* c-BN, carbon-silicon pair (CN–SiB), charge +1, spin 1/2, about C3v symmetry, nucleus: B with 4 N at 1.56 Å, 2.83 Å from the atom with the most spin, mean of 3 alike: PBEsol on HSE06 geometries (remark: probably depends on the cell's size) a_iso(¹¹B) -2.82 MHz, dipolar hyperfine coupling T of ¹¹B (A∥ = a_iso + 2T) 0.30 MHz, C_Q(¹¹B) 0.06 MHz, N↑ − N↓ in the atom's Voronoi cell -0.001 electrons